* Ca2BiInS5 (Cmc21): HSE06 ΔE_f -1.25 eV/atom
* ScPd4InGa2 (P4/mmm): r²SCAN+D3(BJ)-ATM volume 15.8 Å3/atom